We ran HISS on interstitial H near Si3N4 on polar Al0.25Ga0.75N faces (2.0 Å into the Al0.25Ga0.75N from interface 2, the N face, (000-1), of Al0.25Ga0.75N against Si3N4, bonded to 1 N at charge +1, bonded to 3 Al at charge -1) (remark: one site in one model; the same calculation in HSE06 missed its lab check) and found that its (+1/-1) charge transition level above the VBM of Al0.25Ga0.75N is 3.62 eV. We ran HISS on Al2O3/Al0.25Ga0.75N(0001) with Ga_Al near the interface (1.7 Å into the amorphous Al2O3 from interface 1, the Ga face, (0001), of Al0.25Ga0.75N against Al2O3, at a site bonded to 5 O) (remark: one site in one model; one charge is only metastable; the glass itself may hold the carrier; the same calculation in HSE06 missed its lab check) and found that its (0/-1) charge transition level above the VBM of Al0.25Ga0.75N is 5.40 eV and its (0/-2) charge transition level above the VBM of Al0.25Ga0.75N is 4.81 eV.